Calculated properties

We ran HSE06 hybrid DFT on a manganese-on-magnesium substitution (site 3 of 3) in AlAg₆Mg₅ (C2/m) (substitution level 1/10) (remark: doubtful: it includes the strain energy of another functional's geometry) and found that its substitution energy is 0.46 eV.
When an indium-on-silicon substitution in SiTe₂ (C2/c) (substitution level 1/12) is calculated with HSE06+D3(BJ), the substitution energy is 0.16 eV.
We ran HSE06+D3(BJ) on an iodine-on-sulfur substitution (site 2 of 3) in Re₂S₃Te (P1̄) (substitution level 1/18) (remark: doubtful: it includes the strain energy of another functional's geometry) and found that its substitution energy is 2.34 eV.
When Bi substituting for As (next to 4 Ga) in Ga4BAs5 (I-4) (1 in 15) is calculated with HSE06 hybrid DFT (remark: doubtful: it includes the strain energy of another functional's geometry), the substitution energy is 1.56 eV.
When a mercury-on-gallium substitution in BiGaZr₆ (Pm3̄) (substitution level 1/4) is calculated with r2SCAN meta-GGA, the substitution energy is 0.31 eV.
We ran HSE06 hybrid DFT on an arsenic-on-tellurium substitution in Na₃TeH (P6₃/mmc) (substitution level 1/6) (remark: doubtful: it includes the strain energy of another functional's geometry) and found that its substitution energy is 2.79 eV.
When a niobium-on-tantalum substitution (next to 2 Ir and 6 W) in IrW₃Ta₄ (Pmmm) (substitution level 1/16) is calculated with r2SCAN-L (remark: doubtful: it includes the strain energy of another functional's geometry), the substitution energy is 0.16 eV.
We ran BEEF-vdW on a phosphorus-on-antimony substitution in SnVHf₁₀Sb₄ (C2) (substitution level 1/8) and found that its substitution energy is -0.75 eV.
We ran DFT (PBEsol) on a lead-on-tantalum substitution in Ir₂MnTa (P4/mmm) (substitution level 1/8) and found that its substitution energy is 3.22 eV.
We ran HSE06 hybrid DFT on Si substituting for C in Y2CN2O2 (P63/mmc) (1 in 6) and found that its substitution energy is 2.07 eV.
We ran HSE06 hybrid DFT on As substituting for Se (site 3 of 3) in MgCd3Se3Te (P3m1) (1 in 12) (remark: doubtful: it includes the strain energy of another functional's geometry) and found that its substitution energy is 2.37 eV.
When a germanium-on-arsenic substitution in scheelite-type LaAsO₄ (substitution level 1/4) is calculated with DFT (PBEsol), the substitution energy is 1.15 eV.
When a tungsten-on-molybdenum substitution (site 1 of 3) in VMo₃S₃Te₅ (P1) (substitution level 1/6) is calculated with DFT-LDA (remark: doubtful: it includes the strain energy of another functional's geometry), the substitution energy is 0.38 eV.
When a zirconium-on-hafnium substitution (8-fold site) in In₃Hf₅ (P6₃/mcm) (substitution level 1/20) is calculated with r2SCAN meta-GGA, the substitution energy is -0.20 eV.
We ran r2SCAN meta-GGA on a selenium-on-tellurium substitution in FrTe (Pbam) (substitution level 1/16) and found that its substitution energy is -0.06 eV.
We ran r2SCAN meta-GGA on a manganese-on-nickel substitution (site 2 of 2) in Ni₂WTiSi₂ (P2₁/m) (substitution level 1/8) and found that its substitution energy is 0.62 eV.
When an antimony-on-selenium substitution in MoNbS₃Se (P1) (substitution level 1/6) is calculated with r2SCAN meta-GGA (remark: doubtful: it includes the strain energy of another functional's geometry), the substitution energy is 1.75 eV.
When a tellurium-on-copper substitution (site 1 of 2) in Cu₃AsS₄ (I4̄2m) (substitution level 1/12) is calculated with r2SCAN+rVV10, the substitution energy is 2.43 eV.
When Y substituting for Hf in HfSe3 (P21/m) (1 in 8) is calculated with HSE06+D3(BJ), the substitution energy is 0.02 eV.
We ran r2SCAN meta-GGA on a chromium-on-tungsten substitution in inverse trirutile V₂WO₆ (substitution level 1/4) and found that its substitution energy is -0.23 eV.
We ran PET-OMat-S (machine-learned potential) on a copper-on-manganese substitution (15-fold site) in Mn₅Si₃ (P6₃/mcm) (substitution level 1/20) and found that its substitution energy is 0.69 eV.
When an arsenic-on-nitrogen substitution in AgZrHf₂N (P2/m) (substitution level 1/6) is calculated with r2SCAN meta-GGA (remark: doubtful), the substitution energy is 5.28 eV.
We ran r2SCAN+D3(BJ) on a phosphorus-on-tellurium substitution (site 2 of 2) in In₄Te₂SeS (R3m) (substitution level 1/8) and found that its substitution energy is 1.32 eV.
We ran r2SCAN meta-GGA on Hf substituting for Sb in famatinite Cu3SbS4 (I-42m) (1 in 4) and found that its substitution energy is -3.95 eV.
When a rhenium-on-molybdenum substitution (site 6 of 7) in Mo₁₃Nb₃ (Amm2) (substitution level 1/26) is calculated with optB86b-vdW (remark: doubtful: it includes the strain energy of another functional's geometry), the substitution energy is -0.06 eV.
When Zn substituting for Pt in Pt6Pd2B (Fm-3m) (1 in 24) is calculated with r2SCAN+D3(BJ)-ATM, the substitution energy is -1.14 eV.
When a zirconium-on-hafnium substitution (site 2 of 2) in Ta₄Hf₃C₇ (P1̄) (substitution level 1/6) is calculated with PET-OMat-S (machine-learned potential), the substitution energy is 0.15 eV.
When a bromine-on-selenium substitution (site 2 of 2) in CrV₂S₄Se₂ (P3m1) (substitution level 1/8) is calculated with PET-OMat-S (machine-learned potential) (remark: doubtful: it includes the strain energy of another functional's geometry), the substitution energy is 0.77 eV.
We ran DFT (PBEsol) on a niobium-on-zirconium substitution in ZrSc₃ (P6̄m2) (substitution level 1/9) and found that its substitution energy is 0.52 eV.
We ran HSE06 hybrid DFT on a germanium-on-gallium substitution in GaCd₂AgTe₄ (I4̄2m) (substitution level 1/4) and found that its substitution energy is 1.68 eV.
We ran DFT (PBEsol) on a silver-on-bismuth substitution in BiIn₂Ni₂ (P3m1) (substitution level 1/6) (remark: doubtful) and found that its substitution energy is -0.58 eV.
We ran r2SCAN meta-GGA on a silicon-on-aluminum substitution in Al₂CuRh (Fm3̄m) (substitution level 1/16) and found that its substitution energy is 0.85 eV.